First-principles data

BeP₂O₆ (C222₁, #20); r2SCAN meta-GGA; centre of the most intense infrared absorption band: 1001 cm⁻¹; band strength A of the most intense IR absorption: 1088 km/mol; sum of IR intensities: 7689 km/mol; frequency of the highest polar LO mode: 1419 cm⁻¹